| Compound | Case | Theory | Remark | Magnetic moment of the Co solute [Bohr magnetons] |
|---|---|---|---|---|
| Co in fcc Cu (at the Σ7 (321)[1̄11] STGB) | substitutional at Cu site, 1.05 solute atoms/nm² | DFT-PBEsol | the solute's site lies off the boundary plane | 1.29 |